* NbSTe (P3m1, No. 156), fixed VSTe cell: HISS calculated band gap 0.00 eV
* GaAl4P2As3 (R3m): GW (G0W0 from HSE06) calculated band gap 2.08 eV
* Mg4MoTeO10 (Amm2): GGA-PBEsol calculated band gap 2.08 eV
* GaAl3PAs3 (Amm2): PBEsol+D3(BJ) calculated band gap 1.21 eV